Computed values

Compound & Space group & Method & E$_{form}$ [eV per atom] \\
\hline
Pb$_{2}$VO$_{2}$(SeO$_{3}$)$_{2}$Cl & P2$_{1}$ & revTPSS & -1.3 \\